Simulation summary

lithium gold arsenide (Li2AuAs) in P6_3/mmc
functional: HSEsol
remark: without LO-TO splitting
maximum zone-center phonon frequency (no LO-TO splitting): 427 cm-1

hafnium titanium carbide (Hf2Ti2C) in P-3m1
functional: hybrid DFT (HSE06)
remark: without LO-TO splitting
maximum zone-center phonon frequency (no LO-TO splitting): 596 cm-1

LaCu in Cmcm
functional: DFT (r2SCAN)
remark: without LO-TO splitting
maximum zone-center phonon frequency (no LO-TO splitting): 152 cm-1

La-Cu-Al-Ga compound LaCuAl2Ga in I4mm, +3% biaxial (001) strain at constant perpendicular cell length
functional: hybrid DFT (HSE06)
remark: without LO-TO splitting
maximum zone-center phonon frequency (no LO-TO splitting): 261 cm-1

YRh4CuGa2 in P4/mmm
functional: PET-OMAD-S (machine-learned potential)
remark: without LO-TO splitting
maximum zone-center phonon frequency (no LO-TO splitting): 244 cm-1

V2PdSi2 in Immm
functional: hybrid DFT (HSE06)
remark: without LO-TO splitting
maximum zone-center phonon frequency (no LO-TO splitting): 504 cm-1

platinum nickel germanide (PtNi2Ge3) in P4/mmm
functional: BEEF-vdW
remark: without LO-TO splitting
maximum zone-center phonon frequency (no LO-TO splitting): 176 cm-1

Zr3Ge3N8 in R-3m
functional: DFT (r2SCAN)
remark: without LO-TO splitting
maximum zone-center phonon frequency (no LO-TO splitting): 845 cm-1

Cu3Au-type VPt3, uniaxially strained by -1.5% along [001]
functional: hybrid DFT (HSE06)
remark: without LO-TO splitting
maximum zone-center phonon frequency (no LO-TO splitting): 209 cm-1

SrCaPCl in P3m1
functional: PET-OMAD-S+D3(BJ) (machine-learned potential)
remark: without LO-TO splitting
maximum zone-center phonon frequency (no LO-TO splitting): 270 cm-1

ordered Mg0.4Zn0.6O in Cm
functional: DFT (r2SCAN)
remark: without LO-TO splitting
maximum zone-center phonon frequency (no LO-TO splitting): 595 cm-1

Co-Cu-Al compound Co3CuAl2 in P4mm, (001) in-plane biaxial strain of +3%
functional: DFT-PBEsol
remark: without LO-TO splitting
maximum zone-center phonon frequency (no LO-TO splitting): 341 cm-1